Formula, Space group, System, Theory, Remark, Result
1T-PtS2, -, shear strain of +2.25% between the [11-20] and [0001] directions, r2SCAN, doubtful, hole effective mass (harmonic mean over directions) 0.544 mₑ
ordered Zr0.5Ti0.5O2, No. 113, "+2% uniaxial deformation along [001], cell otherwise fixed", TASK, -, hole effective mass (harmonic mean over directions) 2.336 mₑ
In7GaSe4S4, P3m1, +1.5% uniaxial strain along [0001], r2SCAN+D3(BJ), -, hole effective mass (harmonic mean over directions) 0.378 mₑ; strain energy 0.497 meV per atom; uniaxial tensile stress (negative in compression) 0.436 GPa
HfZr3O8, C222, -, WC, doubtful, hole effective mass (harmonic mean over directions) 1.849 mₑ
LiLu2NbO6, P21/c, +0.8% biaxial strain in the (010) plane, r2SCAN+SOC, doubtful, hole effective mass (harmonic mean over directions) 2.647 mₑ
CaK2Cl4, No. 139, -, MS-B86bl, -, hole effective mass (harmonic mean over directions) 2.951 mₑ
Cs2AuBi, Cmcm, -, r2SCAN, -, hole effective mass (harmonic mean over directions) 1.355 mₑ; G_VRH 4.14 GPa; Young's modulus E in the Hill approximation 11.20 GPa; ν_VRH 0.352; polycrystalline longitudinal elastic wave velocity vl 1.707 km s⁻¹
Cd8S6TeSe, No. 6, -, LDA, -, hole effective mass (harmonic mean over directions) 0.241 mₑ
C6H21AlN3P, No. 9, -, LDA, doubtful, hole effective mass (harmonic mean over directions) 4.846 mₑ
GeHBr3, P63, -, rVV10, -, hole effective mass (harmonic mean over directions) 1.949 mₑ
AuSr2LiO4, No. 123, ε_biax = -1% in the (001) plane, r2SCAN, -, hole effective mass (harmonic mean over directions) 1.324 mₑ; strain energy 2.834 meV per atom; direction-averaged in-plane stress σip (positive for tension) -3.005 GPa
Bi2BaO4, No. 227, -, PBEsol, -, hole effective mass (harmonic mean over directions) 2.104 mₑ
ordered Sc0.2Al0.8N, No. 71, ε_biax = -2.4% in the (001) plane, LAK, -, hole effective mass (harmonic mean over directions) 0.525 mₑ; strain energy 21.49 meV per atom; direction-averaged in-plane stress σip (positive for tension) -16.66 GPa
InB3N4, No. 38, ε_biax = -0.75% in the (010) plane, TPSS, -, hole effective mass (harmonic mean over directions) 0.382 mₑ; strain energy 1.833 meV per atom; direction-averaged in-plane stress σip (positive for tension) -3.648 GPa
C6H13ClN2, No. 36, external pressure of 3 GPa, rev-vdW-DF2, doubtful, hole effective mass (harmonic mean over directions) 5.205 mₑ
Mo3WS2Te6, No. 44, "+1.5% (010) biaxial strain, out-of-plane dimension fixed", rev-vdW-DF2, -, hole effective mass (harmonic mean over directions) 1.347 mₑ; strain energy 5.462 meV per atom; direction-averaged in-plane stress σip (positive for tension) 2.503 GPa
Rb2Au2SeS5, C2, -, BLYP, -, hole effective mass (harmonic mean over directions) 1.551 mₑ
GaInO3, P2/m, -, GAM, doubtful, hole effective mass (harmonic mean over directions) 1.661 mₑ
SrCaFeH6, F-43m, -, PBEsol, doubtful: two programs disagree under PBEsol, hole effective mass (harmonic mean over directions) 9.080 mₑ
H4Hg2N2BrCl, No. 25, ε_biax = +2.4% in the (001) plane, PBEsol, doubtful, hole effective mass (harmonic mean over directions) 1.020 mₑ
MoYN3, No. 40, -, r2SCAN, -, hole effective mass (harmonic mean over directions) 0.826 mₑ; median optical transition energy 5.178 eV
AuSr2AsO6, No. 12, ε_biax = -0.75% in the (010) plane, PBEsol, -, hole effective mass (harmonic mean over directions) 2.829 mₑ; strain energy 1.107 meV per atom; direction-averaged in-plane stress σip (positive for tension) -1.565 GPa
AlMg2NaSeS3, No. 8, ε_biax = +2% in the (010) plane, HSE06, doubtful, hole effective mass (harmonic mean over directions) 1.792 mₑ
Ga2HfF8, No. 12, -, LDA, -, hole effective mass (harmonic mean over directions) 1.526 mₑ